## gas-phase reaction Ru(EtCp)Me(CO)2 → Ru(EtCp)Me(CO) + CO
ωB97M(2)//PBE0-D3(BJ) results
remark: this method missed its lab check
reaction enthalpy for bond cleavage at 298 K: 210.3 kJ/mol

## amorphous Ga-Zn-O with Ga:Zn = 5:1, Ga atom (neighbours O at 1.85, 1.91 and 1.92 Å; nearest metal Zn at 2.86 Å; 1.63 Å from the defect) with the most spin in its sphere at an O vacancy (charge +1; the missing O was bonded to 3 Ga; nearest metals Ga at 1.6 Å, Ga at 2.7 Å, Ga at 2.8 Å, Ga at 3.1 Å and Ga at 3.4 Å)
r²SCAN results
remark: not checked against measurements; a learned potential made the glass; this method's Ga and In couplings were 30 to 70% too small in two measured radicals; the isotropic part lacks core polarization; this form is never the stable one in HSE06
⁶⁹Ga isotropic HFC constant: 3964 MHz
gallium-69 principal hyperfine value of least magnitude: 3881 MHz
principal ⁶⁹Ga hyperfine coupling constant of intermediate magnitude: 3881 MHz
largest-magnitude principal value of the ⁶⁹Ga hyperfine tensor: 4130 MHz

## amorphous SiO2 with 1.4 free OH per nm², ligand transfer O* + SF4 → O-SF3* + F*, which hands F to a top Si atom (originally bonded to 4 O), 1.45 nm² cell
transition-state theory on RPBE//r2SCAN+rVV10 results
remark: not checked against measurements; one patch of a glass that a learned potential made; the site is in a strained three-membered ring; the surface is metastable, as it has a lower form
log10 of the gas-surface reaction rate per open site in s⁻¹ at 1 Torr and 150 °C, gas phase as the initial state: -16.7
log10 of the gas-surface reaction rate per open site in s⁻¹ at 1 Torr and 250 °C, gas phase as the initial state: -13.5
log10 of the gas-surface reaction rate per open site in s⁻¹ at 1 Torr and 350 °C, gas phase as the initial state: -11.2

## interstitial O2 in amorphous InGaZnO_x (In:Ga:Zn = 2:1:1), at a site beside a void where it rests at charge 0 as a triplet O2 molecule, with O bonded to Zn at 2.43 Å, and O bonded to no metal
r²SCAN results
remark: a learned potential made the glass; not checked against measurements, and a related check on crystals missed; one site in one model; in a larger cell the conduction band may take its electrons
effective correlation energy U_eff: -0.86 eV

## clean TiN(100), reaction WCl5 → WCl4* + Cl* at a full inhibitor layer of acetic acid (bound by AcOH → C2H3O2* + ½ H2; 5.6 per nm²), 1.78 nm² cell, gas at 10 Pa
transition-state theory on rev-vdW-DF2//r2SCAN+rVV10 results
remark: not checked against measurements; a higher saddle may lie on the way; each molecule is taken to wait as the bound ion; the adsorbed precursor is ionized, so this holds only at about one per cell; with estimated vibrations
log k (base 10, k in s⁻¹) for the surface reaction from the adsorbed state at 400 °C: -11.4

## gas-phase reaction SiF3I → SiF3 + I
a collision-limit estimate on CCSD(T)//PBE0-D3(BJ) results
remark: not checked against measurements
upper-limit estimate of log10(k∞ / s⁻¹) at T = 200 °C: -19.5
upper-limit estimate of log10(k∞ / s⁻¹) at T = 300 °C: -13.2
upper-limit estimate of log10(k∞ / s⁻¹) at T = 400 °C: -8.8

## 2-atom antimony nucleus on the clean monoclinic HfO2(-111) surface, lowest heaped or upright form
r2SCAN+rVV10 results
remark: the heaped form may be barely stable, or a saddle
shortest Sb-Sb bond length in the cluster: 2.49 Å
shortest distance to a surface O atom: 2.58 Å
Σq_Bader over the cluster atoms: 0.03 e
net spin magnetisation of the cluster by Hirshfeld partitioning: 0.0 μ_B
energy to detach the cluster from the support with its shape held frozen (positive if bound): 0.54 eV

## aqueous species PbCl2(OH)⁻, trigonal pyramidal, singlet
ωB97M-V/SMD//B3LYP-D4 with no outer waters results
energy of the highest occupied molecular orbital: -9.031 eV
LUMO energy level (E_LUMO, potentially a diffuse state): 0.820 eV
solvation energy from a continuum solvent model: -256.5 kJ/mol
dipole moment relative to the centre of mass: 9.46 D